DFT results

formula; symmetry; functional; result
C10H8O2; P-1; r2SCAN+rVV10; "nearest neighbours (C–H) 1.08 Å; nearest neighbours (C–O) 1.20 Å"
Au3 Mn2 Pd3; Immm; r²SCAN; "nearest neighbours (Mn–Au) 2.71 Å; nearest neighbours (Mn–Pd) 2.73 Å; nearest neighbours (Pd–Au) 2.76 Å; nearest neighbours (Pd–Pd) 2.79 Å"
Cu1 Ga4 Pt1; P4/mmm; r²SCAN; "nearest neighbours (Cu–Ga) 2.51 Å; nearest neighbours (Pt–Ga) 2.56 Å"
Bi2 K3 Sc1 Te6; C2/m; r2SCAN+rVV10; "nearest neighbours (Sc–Te) 2.97 Å; nearest neighbours (Bi–Te) 3.14 Å; nearest neighbours (K–Te) 3.45 Å"
Pd1 Ti2 V2; I4/mmm; r²SCAN; "nearest neighbours (V–V) 2.56 Å; nearest neighbours (Ti–V) 2.68 Å; nearest neighbours (Ti–Pd) 2.74 Å"
In11 O24 Sb3; P1; r²SCAN; "nearest neighbours (Sb–O) 1.95 Å; nearest neighbours (In–O) 2.05 Å"
Pt9 Rh2 Zn1; P4/mmm; r²SCAN; "nearest neighbours (Rh–Pt) 2.73 Å; nearest neighbours (Pt–Pt) 2.75 Å; nearest neighbours (Pt–Zn) 2.75 Å"
Ca1 Ce2 F4 Se2; I4/mmm; r²SCAN; "nearest neighbours (Ca–F) 2.40 Å; nearest neighbours (Ce–F) 2.58 Å; nearest neighbours (Ce–Se) 3.01 Å"